Calculated properties

## Fm-3m ThO2(111) on Fd-3m Ge(111)
r²SCAN+rVV10 results
interface separation energy: 0.629 J m⁻²
shortest distance across the interface: 3.40 Å
interface dipole potential step ΔV: -0.111 eV